crystal	symmetry	system	theory	remark	mean electron effective mass [electron masses]
SnTiCa2O6	No. 123	at a pressure of 3 GPa	GLLB-SC	doubtful	0.83